{"compound": "hydroxylated (101) face of α-cristobalite (SiO₂) bearing 4.9 Q³ silanols per nm²", "system": "etch step (*O)3SiCl + HCl(g) + H2O(g) → (*O)2SiCl2 + *OH + H2O(g) (HCl breaking the Si-O back bond, with H2O as the proton's relay), lateral cell size: 1.63 nm²", "method": "r2SCAN+rVV10", "remark": "this method missed its lab check on barriers; a higher saddle may lie on the way; a lower path may exist; a proton is already shared or passed in the adsorbed state", "ΔE‡ relative to the adsorbed reactants [eV]": 2.23}